First-principles data

Al2NP (space group R3m, no. 160), -2.4% biaxial strain parallel to (0001) by r2SCAN+rVV10 → energy relative to the unstrained cell 14.44 meV/atom, mean in-plane stress, positive in tension -6.314 GPa
rubidium sulfide Rb2S (space group Fm-3m, no. 225), at the lattice parameters of Rb2Se by PBEsol0 → calculated smallest direct gap 3.583 eV
TaNbCN (space group P3m1, no. 156) by PBEsol → volume 11.1 Å³ per atom
Nb2Si2CN (space group P4mm, no. 99) by PBEsol → resistivity times mean free path, ρλ (in the basal plane) 9.618 10⁻¹⁶ Ω m², resistivity times mean free path, ρλ (along c) 11.26 10⁻¹⁶ Ω m², Poisson's ratio (Hill average) 0.263, longitudinal speed of sound in a polycrystal 8.032 km/s, transverse speed of sound in a polycrystal 4.554 km/s, elastic Debye temperature 669.6 K